the reaction SiH2Cl2* → SiH2Cl* + Cl* on Si-terminated tetragonal WSi2(112) precovered with 12.9 O per nm², 1.24 nm² cell
functional: optB88-vdW//rev-vdW-DF2
remark: the same calculation in rev-vdW-DF2 missed its lab check on clean surfaces' barriers; the barrier may be too high, as the path starts above the reactants' lowest state; the surface itself rearranges; the layer rearranges into a higher form than its reference, and a lower one may exist; may include a further rebuilding of the surface; it binds differently on the clean surface
TS energy shift, covered minus clean surface, gas-referenced: 2.03 eV

diamond-cubic Ge (Fd-3m), Bi on Ge's site next to S on Ge's site, net spin 1 μB at charge 0 and 0 μB at charge -1
functional: HISS
remark: it has rearranged away from the named sites; one charge is never the lowest (negative U); such values missed their lab check
vertical photoionisation energy for electron release from charge state -1: 0.50 eV
photon energy of vertical emission on hole capture at charge -1, if radiative: 0.56 eV

W (Im-3m), ordered alloy with Ga on 1 of 16 W sites, neutral W15Ga cell of symmetry Pm-3m
functional: r²SCAN
average cell edge a reduced to the host unit cell: 3.161 Å

wurtzite aluminum nitride (P6_3mc), Hf substitutional on Al adjacent to a Zn substitutional on Al, in its lowest form at each charge
functional: DD-r2SCAN
remark: not checked against measurements
P_min (q = -1, EF at VBM), lowest principal value of the elastic dipole tensor Pij (P > 0 for expansion): 9.2 eV
intermediate principal value of the elastic dipole tensor (positive = expansive) for charge state -1, Fermi level at the VBM: 23.2 eV
P_max(q = -1, EF = E_VBM), largest eigenvalue of the elastic dipole tensor (positive = expansion): 23.5 eV

Si dangling bond (backed by two O and one Si) with Al in place of the Si near the interface of SiO2 on Si(001) (model 2), 0.9 Å into the amorphous SiO2 from interface 1
functional: HSE06
remark: one site in one model
net magnetic moment (spin only) in charge state 0: 0.00 μ_B
nearest-neighbor distance of the Al atom, to O, charge state 0: 1.720 Å
intrinsic atomic orbital (IAO) partial charge of Al in charge state 0: 1.12 e

amorphous multicomponent oxide with In, Ga and Zn cations in a mole ratio of 1:1:2, In atom (bonded to 6 O; 2.97 Å from the defect) at interstitial H (charge +1; as a hydroxyl; nearest metals Zn at 2.4 Å, Zn at 2.6 Å, Zn at 2.8 Å, Ga at 2.9 Å and In at 3.0 Å)
functional: LAK on r2SCAN geometries
remark: such values missed their lab check, which had only other elements; a learned potential made the glass; includes a lasting rearrangement of the glass
¹¹⁵In quadrupole coupling C_Q (eQV_zz/h): 230 MHz

TiSi2(C54)(001), rearranged from the bare surface, at 5.1 adsorbed N per nm², 1.57 nm² cell
functional: r2SCAN+rVV10
remark: a rebuilt layer, which a real surface needn't reach; from a provisional projection
mean ICOHP of the intact back bonds to Si, Ti before the modification (surface Si bonded to 1 N of the added atoms): -2.44 eV
mean ICOHP of the intact back bonds to Si, Ti after the modification (surface Si bonded to 1 N of the added atoms): -2.36 eV

amorphous In-Ga-Zn oxide (In:Ga:Zn = 2:3:1), In atom (with a share of the trapped electrons; neighbours O at 2.13, 2.16, 2.41 and 2.50 Å; nearest metal In at 2.92 Å; 2.57 Å from the defect) at interstitial H (charge -1; as a hydroxyl; nearest metals Ga at 2.4 Å, Ga at 2.5 Å, In at 2.6 Å, Ga at 2.7 Å and In at 2.9 Å)
functional: r²SCAN
remark: such values missed their lab check, which had only other elements; a learned potential made the glass; it may ionize in a larger cell; metals trap two of the electrons, and in HSE06 such forms are almost never as stable as charge +1
¹¹⁵In quadrupole coupling C_Q (eQV_zz/h): 261 MHz
asymmetry parameter η of the electric field gradient tensor: 0.78

sinoite (disilicon dinitride oxide), N-on-O antisite defect adjacent to an O-on-N antisite defect, charge -1, spin 1/2, about C1 symmetry, nucleus: N with 3 Si at 1.72 to 1.75 Å, 1.75 Å from the atom with the most spin, the lower in isotropic coupling's size of 2 such
functional: PBEsol on HSE06 geometries
remark: this charge is never the stable one
isotropic hyperfine parameter A_iso of ¹⁴N: 24.6 MHz
¹⁴N anisotropic hyperfine constant b (A∥ = a + 2b): 2.69 MHz
¹⁴N nuclear quadrupole coupling constant: -2.00 MHz
Voronoi atomic spin population ρ: 0.060 electrons

Ni(001)/P4mm-PbZr0.5Ti0.5O3(001)/Ni(001) junction in short circuit, 17 cation planes thick, ending in PbO, ordered alloy, fcc Ni strained to fit the film, single domain, at the interface that the polarization points away from
functional: r2SCAN+rVV10
remark: not checked against measurements; an interface reacted
d(outermost film cations–first electrode plane): 2.42 Å
out-of-plane buckling of the electrode's atomic layer adjacent to the film: 0.23 Å
total Bader charge in the interface-side half of the electrode slab: 2.88 e/nm²
mean magnetic moment in the electrode's first plane: 0.74 μB
mean O Bader charge (outermost O sites of the film): -1.17 e
signed distance from the film's outermost cation plane to its outermost oxygen atom (outward positive): 1.44 Å

S diffusion along the coincidence interface of Cu(111) with C-terminated 3C-SiC(-1-1-1), matched at 13:9 surface cells, rotated by 13.9°, SiC strained by -1.4% and -1.4%
functional: PBEsol
remark: the same calculation in r2SCAN missed its lab check; an idealized interface; may depend on the cell's width
S_Cu–V_Cu pair migration barrier along [-101]: 1.61 eV
S_Cu–V_Cu pair migration barrier along [1-21]: 1.61 eV

TaN(100) (cubic, clean, distorted), C atom (bonded to 3 H and N; C-N 1.44 Å; one of 7 alike) of intact adsorbed Sn(NMe2)4, coverage 0.65 per nm²
functional: r2SCAN ΔSCF on r2SCAN+rVV10 geometries
remark: its lab check passed, but had no case like this; the thin slab distorts; the surface is metastable, as it has a lower form; the slab is probably too thin, so it may be 0.4 eV off; at best metastable, as a reacted form is lower
BE(C 1s) relative to the Fermi edge with single-line experimental calibration: 286.39 eV

H-capped 4H-SiC(0001) with 12.2 H per nm² swapped for Cl (one H on every top Si before exchange), removal of one surface atom as CCl4(g), 0.98 nm² cell
functional: rev-vdW-DF2//r2SCAN+rVV10
remark: not checked against measurements; a rebuilt layer, which a real surface needn't reach; an upper bound; on the hexagonally stacked one of this polytype's two terraces
removal energy of the most easily removed site found, with surface species providing any ligands: 10.48 eV

low quartz (silica), S substitutional on O
functional: HSE06
remark: the carriers may be the host's own; a charge may not be stable; the host's gap may be too narrow
(+2/+1) charge transition level above the VBM: 0.69 eV
(+2/+1) charge transition level below the CBM: 7.13 eV

vitreous HfO2, reaction Hf-O + H2S → Hf-SH + H-O of one molecule with one Hf-O bond, at one 2.28 Å bond picked as typical, with the attacked Hf bonded to 8 O, and the leaving O to 4 Hf at angles of 90°, 97° and 100° to the bond
functional: PBE0-D3(BJ) on r2SCAN+rVV10 geometries
remark: the same calculation in r2SCAN+rVV10 missed its lab check on reaction energies; a learned potential made the glass; other bonds change too; the search is unsure in glasses with a metal; the molecule falls apart with no barrier; includes a lasting rearrangement of the glass
net reaction energy E_rxn (reference: molecule in vacuum and empty glass matrix, negative values favorable): 4.09 eV

amorphous multicomponent oxide with In, Ga and Zn cations in a mole ratio of 2:1:3, Zn atom (bonded to 4 O; 3.26 Å from the defect) at an O vacancy (charge 0; the missing O was bonded to 1 In, 1 Ga and 1 Zn; nearest metals Ga at 1.7 Å, Zn at 1.7 Å, In at 2.2 Å, In at 3.0 Å and Zn at 3.3 Å)
functional: HSE06 on r2SCAN geometries
remark: such values missed their lab check; a learned potential made the glass
electric quadrupole interaction constant C_Q(⁶⁷Zn): 26.5 MHz